Computed values

Crystal  Method  Remark  Thermochemical threshold energy at 0 K [eV]
gas-phase EI fragmentation pathway ZrHCl2 + e⁻ → ZrCl2 + H⁺ + 2e⁻  PBE0-D3(BJ)//ωB97X-D3(BJ)  not checked against measurements  16.59
dissociative ionization of gaseous WO2(NH2) to WO2⁺ + NH2 + 2e⁻ by electron impact  ωB97M-V//ωB97X-D3(BJ)  not checked against measurements  13.50
gas-phase EI fragmentation pathway PtOCl2 + e⁻ → PtOCl + Cl⁺ + 2e⁻  B2GP-PLYP-D3(BJ)//ωB97X-D3(BJ)  not checked against measurements; a ground state's spin is unsure  15.08
the gas-phase dissociative electron attachment e⁻ + PtCp(OH) → PtCp + OH⁻  ωB97M-V//ωB97X-D3(BJ)  not checked against measurements  2.12